Calculated properties

compound, system, functional, remark, nearest-neighbour H_ads–Si_surf distance [Å], internal C-N bond length of the adsorbate [Å], internal N-Si bond length of the adsorbate [Å], longest intra-adsorbate Si-H bond length [Å]
SiH3N(CH3)2 adsorbed on Si-terminated tetragonal MoSi2(112) precovered with 14.5 F per nm², 1.24 nm² cell, rev-vdW-DF2, the surface itself rearranges; the layer has a lower arrangement that the search missed; may include a further rebuilding of the surface, 1.79, 1.46, 1.69, 1.67